DFT results

GGA-PBEsol gives the point defect v_Rb[0] in NaRbO [P4/nmm] (24-atom supercell, referenced to the pure elements) a formation enthalpy of 1.72 eV.
HSE predicts that the point defect v_Sn[0] in SnSc2MgN4 [Pmm2] (32-atom supercell, referenced to the pure elements) (remark: doubtful: it includes the strain energy of another functional's geometry) has a formation enthalpy of 7.58 eV.
MS0 gives a neutral Au-on-V antisite in V6IrAu [Pm-3] (32-atom cell, from the pure elements) (remark: doubtful: it includes the strain energy of another functional's geometry) a formation enthalpy of 0.80 eV.
SevenNet-l3i5 (machine-learned potential) predicts that a neutral Te vacancy (4-fold site) in Sr2Bi2O2Te3 [C2/m] (27-atom cell, from the pure elements) has a formation enthalpy of 1.33 eV.
DFT-LDA gives the point defect v_Se[0] (site 3 of 3) in Mo4S5Se3 [P3m1] (36-atom supercell, referenced to the pure elements) (remark: doubtful: it includes the strain energy of another functional's geometry) a formation enthalpy of 2.93 eV.
BEEF-vdW gives the point defect v_Ta[0] (site 3 of 3) in Ta5As2P3 [P-6m2] (30-atom supercell, referenced to the pure elements) (remark: doubtful: it includes the strain energy of another functional's geometry) a formation enthalpy of 4.14 eV.
rVV10 gives the point defect v_Zr[0] in TaZr2Hf2S10 [P-3m1] (45-atom supercell, referenced to the pure elements) a formation enthalpy of 8.83 eV.
r2SCAN+rVV10 predicts that a neutral O vacancy (site 5 of 5) in V2O5 [Cc] (28-atom cell, V-rich) has a formation enthalpy of -1.62 eV.
r²SCAN gives the point defect v_Ga[0] (14-fold site) in Ga6Co5Mn [Immm] (24-atom supercell, referenced to the pure elements) (remark: doubtful) a formation enthalpy of 1.77 eV.
r2SCAN+SOC predicts that the point defect Se_S[0] (site 1 of 2) in PtY8Se3S4 [R-3m] (64-atom supercell, referenced to the pure elements) (remark: doubtful: it includes the strain energy of another functional's geometry) has a formation enthalpy of 0.30 eV.
r2SCAN+D3(BJ)-ATM gives the point defect v_Si[0] in IrTaSi [Pnma] (24-atom supercell, referenced to the pure elements) (remark: doubtful: it includes the strain energy of another functional's geometry) a formation enthalpy of 3.73 eV.
HSE predicts that the point defect v_Pd[0] in Pd2PtSc5 [Fmmm] (32-atom supercell, referenced to the pure elements) (remark: doubtful: it includes the strain energy of another functional's geometry) has a formation enthalpy of 2.12 eV.
optB88-vdW predicts that a neutral Sn-on-Pd antisite in Pd2CuSn [P4/mmm] (32-atom cell, from the pure elements) (remark: doubtful: it includes the strain energy of another functional's geometry) has a formation enthalpy of 2.71 eV.
GGA-PBEsol predicts that the point defect v_Tl[0] in cubic perovskite MnTlCl3 [Pm-3m] (30-atom supercell, referenced to the pure elements) has a formation enthalpy of 1.80 eV.
SevenNet-l3i5 (machine-learned potential) gives a neutral Se vacancy in Mg3CdSe4 [P-43m] (32-atom cell, from the pure elements) a formation enthalpy of 3.65 eV.
HSE gives the point defect v_Sc[0] in Ag4HfSc [P4/mmm] (24-atom supercell, referenced to the pure elements) (remark: doubtful: it includes the strain energy of another functional's geometry) a formation enthalpy of 2.66 eV.
PET-MAD-S 1.6 (machine-learned potential) predicts that a neutral La interstitial in BaLaBi [I4/mmm] (30-atom cell, from the pure elements) has a formation enthalpy of 2.39 eV.
SevenNet-0 (machine-learned potential) predicts that the point defect v_Si[0] (site 8 of 8) in SnGe5Si8 [R3m] (42-atom supercell, referenced to the pure elements) (remark: doubtful: a label or description may not fit the structure that was computed) has a formation enthalpy of 2.11 eV.
r²SCAN gives the point defect Ga_As[0] (site 4 of 5) in GaIn7P3As5 [P1] (32-atom supercell, referenced to the pure elements) a formation enthalpy of 2.15 eV.
r²SCAN predicts that the point defect v_Au[0] (site 1 of 3) in In3Au4Ba2Sb [P-4m2] (30-atom supercell, referenced to the pure elements) has a formation enthalpy of 0.76 eV.
r²SCAN gives a neutral Pd-on-Zn antisite (site 2 of 3) in MgPd4Zn3 [P4/mmm] (32-atom cell, from the pure elements) a formation enthalpy of 0.29 eV.
HSE predicts that a neutral N interstitial in AuAg3 [I4/mmm] (32-atom cell, Au-rich) (remark: doubtful: it includes the strain energy of another functional's geometry) has a formation enthalpy of 4.44 eV.
HSE predicts that the point defect v_Al[0] (next to 2 As and 2 Sb) in Al3Ga5As2Sb6 [Pm] (32-atom supercell, referenced to the pure elements) (remark: doubtful) has a formation enthalpy of 3.47 eV.
PET-MAD-S 1.6 (machine-learned potential) predicts that the point defect Si_Zr[0] (13-fold site) in Pt4Zr3Si4 [Immm] (33-atom supercell, referenced to the pure elements) has a formation enthalpy of 3.90 eV.
SevenNet-0 (machine-learned potential) gives the point defect H_i[0] in PdScLa2O6 [C2/m] (30-atom supercell, referenced to the pure elements) a formation enthalpy of -0.52 eV.
GGA-PBEsol predicts that the point defect Pt_Hf[0] in B33 PtHf [Cmcm] (Hf-rich limit, 24-atom supercell) has a formation enthalpy of 3.97 eV.
HSE predicts that the point defect v_O[0] (site 5 of 8) in Sn5Cd4GeO16 [P-1] (26-atom supercell, referenced to the pure elements) has a formation enthalpy of 2.85 eV.
r2SCAN+rVV10 predicts that the point defect v_As[0] (site 5 of 7) in Al4In3As7 [Cm] (42-atom supercell, referenced to the pure elements) (remark: doubtful) has a formation enthalpy of 2.79 eV.
MACE-MPA-0 (machine-learned potential) predicts that a neutral Rh vacancy in Ti2IrRhCo2Al2 [P-4m2] (32-atom cell, from the pure elements) has a formation enthalpy of 2.16 eV.
rVV10 predicts that the point defect v_H[0] in HgC4N2H4Br2 [C2/m] (26-atom supercell, referenced to the pure elements) has a formation enthalpy of 2.59 eV.
GGA-PBEsol predicts that a neutral Hf-on-Zr antisite in HfZrNi4 [F-43m] (24-atom cell, from the pure elements) has a formation enthalpy of -0.18 eV.
r2SCAN+D3(BJ)-ATM predicts that the point defect v_Se[0] (3-fold site) in orthorhombic Ga2Se3 (Se-rich limit, 45-atom supercell) (remark: doubtful: it includes the strain energy of another functional's geometry) has a formation enthalpy of 3.28 eV.